According to r²SCAN+U, a BaMo<sub>2</sub>(P<sub>2</sub>O<sub>7</sub>)<sub>2</sub>(010) slab in C2/c (terminated by 2 O (out of 6 O) over half a plane of Ba, 2 P, 4 O (out of 6 O) and 2 O) has a local magnetic moment of the topmost Mo atoms of 1.72 μB.